{"formula": "orthorhombic PbSn₃Ti₁₂", "sg": "No. 44", "xc": "r²SCAN+rVV10", "E_form [eV per atom]": -0.3}
{"formula": "monoclinic RhRuTe₄", "sg": "No. 14", "xc": "vdW-DF3-opt1", "remark": "doubtful: it includes the strain energy of another functional's geometry", "E_form [eV per atom]": -0.3}
{"formula": "CsMo3Te3", "sg": "P63/m", "xc": "revTPSS", "remark": "doubtful: it includes the strain energy of another functional's geometry", "E_form [eV per atom]": -0.5}
{"formula": "tetragonal AlIr₂ZrCa", "sg": "No. 119", "xc": "PBEsol", "E_form [eV per atom]": -0.7}